Computed values

gaseous BH3(thf) (name: trihydrido(tetrahydrofuran)boron) was studied in G0W0@ωB97X-D3(BJ)//ωB97X-D3(BJ), where its binding energy of occupied level 7, counted from the highest, with levels of like energy grouped equals 15.1 eV, its binding energy of occupied level 8, counted from the highest, with levels of like energy grouped equals 15.7 eV, its binding energy of occupied level 9, counted from the highest, with levels of like energy grouped equals 16.6 eV, its binding energy of occupied level 10, counted from the highest, with levels of like energy grouped equals 18.0 eV and its binding energy of occupied level 11, counted from the highest, with levels of like energy grouped equals 19.0 eV.

Within PBEsol on HSE06 geometries, a pair made of F substituting for O and Cl substituting for O in m-ZrO<sub>2</sub> (charge -1, spin 1/2, on the O site with 3 Zr at a mean 2.09 Å and the O site with 3 Zr at a mean 2.09 Å, about C1 symmetry, nucleus: Zr with 5 O at 2.11 to 2.27 Å, 1 F at 2.35 Å and 1 Cl at 2.41 Å, 4.52 Å from the atom with the most spin) (remark: this charge is never the stable one) is found to have a net unpaired spin inside the atomic Voronoi polyhedron of 0.005 electrons.